Task: estimate the r²SCAN result for the Sc2Cr3Si4(110) surface (P4_12_12, No. 92) (top layer Sc4CrSi4, then 2 Si).
Answer: tensile surface stress averaged over directions 1.2 N/m

Q: What does r²SCAN give for the (001) surface of La5V3O7Se6 (Pmmn) (ending in Se over 2 La)?
A: The tensile surface stress averaged over directions is 1.0 N/m.

Q: What does r²SCAN give for the ε-Co3N(0001) surface (top layer a half layer of N, then 3 Co)?
A: The tensile surface stress averaged over directions is 2.0 N/m.

Task: estimate the r²SCAN result for the Cr3Si-type Mo3Pt(100) surface (top layer a half layer of Mo, then Mo2Pt).
Answer: tensile surface stress averaged over directions 2.6 N/m

Q: What does r²SCAN+rVV10 give for the Y6Se5(131) surface (C2/m, No. 12) (top layer Y6Se5, then Y6Se5)?
A: The tensile surface stress averaged over directions is 1.7 N/m.

Q: What does r²SCAN give for the (001) surface of Ca5Ag3 (I4/mcm) (ending in half a plane of Ag over 2 Ca)?
A: The tensile surface stress averaged over directions is -0.2 N/m.

Q: What does r²SCAN give for the (100) surface of φ-AgIn2 (I4/mcm) (ending in In over Ag)?
A: The tensile surface stress averaged over directions is 0.1 N/m.

Task: estimate the r²SCAN result for the B2 ScIr(100) surface (Pm-3m, No. 221) (top layer a half layer of Sc, then Ir).
Answer: tensile surface stress averaged over directions 5.7 N/m

Q: What does r²SCAN+U give for the (10-3) surface of MnAl2(PO4)2(OH)2·8H2O (P-1) (ending in 2 O over O2H6)?
A: The tensile surface stress averaged over directions is 0.7 N/m.

Task: estimate the r²SCAN+rVV10 result for the (001) surface of PdGeSeS2 (C2/m) (ending in S over Ge).
Answer: tensile surface stress averaged over directions 0.1 N/m

Q: What does r²SCAN give for the BaYPt2Zn2(10-11) surface (P-3m1, No. 164) (top layer a half layer of Y, then Pt)?
A: The tensile surface stress averaged over directions is 0.3 N/m.

Task: estimate the r²SCAN result for the YPd5Ga2(114) surface (I4/mmm, No. 139) (top layer 2 Pd, then YPdGa2).
Answer: tensile surface stress averaged over directions 2.3 N/m

Q: What does r²SCAN+rVV10 give for the (101) surface of LaYSe3 (Pnma) (ending in La (out of LaSe2) over 2 Se (out of LaSe2) and Se)?
A: The tensile surface stress averaged over directions is 0.3 N/m.

Q: What does r²SCAN give for the (100) surface of Dy2Au2In (P4/mbm) (ending in half a plane of In over Au)?
A: The tensile surface stress averaged over directions is 1.8 N/m.

Q: What does r²SCAN give for the Nb2BN(110) surface (Cmcm, No. 63) (top layer Nb, then N, Nb and B)?
A: The tensile surface stress averaged over directions is 1.1 N/m.

Q: What does r²SCAN give for the La2Au(001) surface (Pnma, No. 62) (top layer La, then LaAu)?
A: The tensile surface stress averaged over directions is 0.8 N/m.

Q: What does r²SCAN give for the C14 Laves phase TaCo2(10-11) surface (top layer a half layer of Co, then 2 Co)?
A: The tensile surface stress averaged over directions is 2.8 N/m.

Q: What does r²SCAN give for the SrPd3Al2(10-10) surface (P6/mmm, No. 191) (top layer a half layer of SrPd, then Al)?
A: The tensile surface stress averaged over directions is 1.9 N/m.

Q: What does r²SCAN give for the Ba2Sr6Ca3(0001) surface (R-3m, No. 166) (top layer Sr, then Ba)?
A: The tensile surface stress averaged over directions is 0.1 N/m.

Q: What does r²SCAN+rVV10 give for the red HgI2(114) surface (top layer I, then Hg)?
A: The tensile surface stress averaged over directions is 0.0 N/m.

Q: What does r²SCAN give for the (010) surface of EuAuIn2 (Cmcm) (ending in Eu over 2 In)?
A: The tensile surface stress averaged over directions is 0.0 N/m.

Task: estimate the r²SCAN result for the L10 PtZn(001) surface (top layer a half layer of Zn, then Pt).
Answer: tensile surface stress averaged over directions 0.7 N/m

Task: estimate the r²SCAN result for the Ti5Sn3(10-10) surface (P6_3/mcm, No. 193) (top layer Sn, then Ti).
Answer: tensile surface stress averaged over directions 3.3 N/m

Q: What does r²SCAN give for the La3BeAlS7(10-10) surface (P6_3, No. 173) (top layer a half layer of Al, then S)?
A: The tensile surface stress averaged over directions is 0.0 N/m.